{"formula": "the reaction SiIN(C(CH3)(NCH3))(CH3)* → SiN(C(CH3)(NCH3))(CH3)* + I* on Ni/Si-terminated NiSi(111)", "xc": "RPBE//rev-vdW-DF2", "remark": "the surface itself rearranges", "activation barrier from the adsorbed reactant [eV]": 0.28}
{"formula": "gaseous Si(OMe)", "case": "name: methoxosilicon", "xc": "CCSD(T)//ωB97X-D3(BJ)", "remark": "not checked against measurements", "vertical ionization energy [eV]": 6.71, "adiabatic ionization energy [eV]": 6.21, "vertical electron affinity [eV]": 0.30, "adiabatic electron affinity [eV]": 0.46, "anion vertical detachment energy [eV]": 0.61}
{"formula": "vapor-phase CHF₂CH₂ splitting into neutral CHF₂ and CH₂ fragments", "case": "parent molecule: 2,2-difluoroethyl radical", "xc": "B2GP-PLYP-D3(BJ)//ωB97X-D3(BJ)", "remark": "not checked against measurements", "bond dissociation energy at 0 K [eV]": 4.31}
{"formula": "wurtzite Zn₀.₆₇Mg₀.₃₃O:Y with 12.5% cation-site substitution and 6.25% of cation sites vacant for charge compensation", "case": "zero external stress, random alloy modelled by one Zn₂₃Mg₁₆Y₆O₄₈ SQS, no domain walls", "xc": "r2SCAN+rVV10", "remark": "this method missed its lab check", "piezoelectric constant d33,f of a clamped film (along c) [pm/V]": 11.05}
{"formula": "m-ZrO₂", "case": "La_Zr defect, charge 0, spin 1/2, about C1 symmetry, nucleus: O with 1 O at 2.10 Å and 4 Zr at 2.21 to 2.47 Å, 2.1 Å from the atom with the most spin", "xc": "PBEsol on HSE06 geometries", "remark": "a lower, rearranged state exists", "isotropic ¹⁷O hyperfine coupling a [MHz]": -51.3, "axial ¹⁷O hyperfine coupling b (A∥ = a + 2b) [MHz]": -62.0, "quadrupole coupling eQVzz/h of ¹⁷O [MHz]": -5.81, "net spin on the atom (in its Voronoi cell) [electrons]": 0.398}
{"formula": "O-vacancy defect near the interface of an amorphous Al₂O₃ film on amorphous InGa₃Zn₂O₈", "case": "0.7 Å into the amorphous Al2O3 from interface 1, total charge 0, reaction: the O vacancy + H2 → 2 H on its cations", "xc": "HSE06 + transition-state theory with a kT/h prefactor", "remark": "one path at one site in one model; the reactants have a lower arrangement; not checked against measurements", "log10 of the zero-point-corrected forward rate per second (at 125 °C)": 8.5, "log10 of the zero-point-corrected forward rate per second (at 400 °C)": 10.5}
{"formula": "an O vacancy holding one H in amorphous In-Zn oxide (In:Zn = 5:1)", "case": "Fermi level at the conduction band minimum, against ½O2 and ½H2", "xc": "DFT-r2SCAN", "remark": "a learned potential made the glass; not checked against measurements", "standard deviation over sites of the formation energy (charge +1) [eV]": 0.31}
{"formula": "Cu", "sg": "Fm-3m, No. 225", "case": "slip by 1/6[11-2] on (111), next to a pre-existing ISF, as in twin formation", "xc": "RPBE on r2SCAN geometries", "remark": "not checked against measurements", "unstable stacking fault energy (relaxed only along the normal, relative to the perfect crystal) [mJ/m²]": 174, "fault energy after the whole slip (relaxed only along the normal, relative to the perfect crystal) [mJ/m²]": 40.7}